Computed values

When NaFe3Pd2O9 (R-3c) is calculated with r2SCAN+U, the cell volume per atom is 11.0 A^3/atom. We ran r2SCAN+U on Ga3VO6 (Pbca) and found that its cell volume per atom is 11.1 A^3/atom. When AuGaHfO3 (P21/c) is calculated with r2SCAN+rVV10, the cell volume per atom is 12.5 A^3/atom. We ran r2SCAN+U on TiGeO2 (Cmmm) and found that its cell volume per atom is 13.8 A^3/atom. When Cs4Li2Cu5AlF24 (P2/m) is calculated with r2SCAN+U, the cell volume per atom is 14.3 A^3/atom. When CaMn3Ge (Pmma) is calculated with DFT-r2SCAN, the cell volume per atom is 18.9 A^3/atom. We ran DFT-r2SCAN on In3C2F (P-1) and found that its cell volume per atom is 19.3 A^3/atom. When CrAl3 (I4/mmm) is calculated with DFT-r2SCAN, the cell volume per atom is 14.7 A^3/atom. When GdIn3O6 (Ia-3) is calculated with DFT-r2SCAN, the cell volume per atom is 13.8 A^3/atom. When TiW2O7 (P-1) is calculated with r2SCAN+U+rVV10, the cell volume per atom is 11.2 A^3/atom. We ran DFT-r2SCAN on CuMgGe3N5 (C2) and found that its cell volume per atom is 11.3 A^3/atom. We ran DFT-r2SCAN on Cs2Mg3H8 (C2/m) and found that its cell volume per atom is 16.8 A^3/atom. We ran DFT-r2SCAN on TiSi3 (Cmcm) and found that its cell volume per atom is 15.4 A^3/atom. We ran DFT-r2SCAN on Ni3Ga2Ge (Imma) and found that its cell volume per atom is 13.8 A^3/atom. When Nb2Fe3Si (P63/mmc) is calculated with DFT-r2SCAN, the cell volume per atom is 13.4 A^3/atom. We ran DFT-r2SCAN on Ca3LaGaSb4 (Immm) and found that its cell volume per atom is 31.5 A^3/atom. We ran r2SCAN+rVV10 on Fe3Ni3Sb4 (Pm) and found that its cell volume per atom is 16.4 A^3/atom. We ran r2SCAN+rVV10 on Fe4S3 (Pna21) and found that its cell volume per atom is 17.3 A^3/atom. We ran r2SCAN+U on CsSrFe3O6 (P21) and found that its cell volume per atom is 18.3 A^3/atom. When CuHfSnO5 (Cc) is calculated with r2SCAN+rVV10, the cell volume per atom is 11.8 A^3/atom. When RuTeS (P21/c) is calculated with r2SCAN+rVV10, the cell volume per atom is 19.0 A^3/atom. When CrRuTe3 (P21/m) is calculated with r2SCAN+rVV10, the cell volume per atom is 23.3 A^3/atom. We ran r2SCAN+rVV10 on TaNb2Se5 (C2/m) and found that its cell volume per atom is 21.6 A^3/atom. We ran DFT-r2SCAN on Cd3InCr8AsSe3S12 (Pm) and found that its cell volume per atom is 20.2 A^3/atom. When CdMn3S4 (P-43m) is calculated with DFT-r2SCAN, the cell volume per atom is 22.4 A^3/atom. When ZrTiCrMn3 (P63mc) is calculated with DFT-r2SCAN, the cell volume per atom is 15.4 A^3/atom. When TiTa3O6 (R-3) is calculated with r2SCAN+U+rVV10, the cell volume per atom is 12.9 A^3/atom. We ran r2SCAN+U on MgNi2O4 (Imma) and found that its cell volume per atom is 9.9 A^3/atom. We ran r2SCAN+rVV10 on GeWO5 (Pc) (no spin) and found that its cell volume per atom is 11.4 A^3/atom. When Na2HfS3 (C2/c) is calculated with DFT-HSE06, the cell volume per atom is 20.9 A^3/atom. We ran r2SCAN+rVV10 on Sr3PbTe4 (Pm-3m) and found that its cell volume per atom is 36.5 A^3/atom. When NaCl-type gadolinium(II) oxide is calculated with DFT-r2SCAN, the cell volume per atom is 14.5 A^3/atom.